SrYPb6 (space group Fm-3m) by OFR2 (remark: doubtful) => mixing energy relative to YPb$_3$ and SrPb$_3$ in the Pm-3m structure 1.833 meV atom⁻¹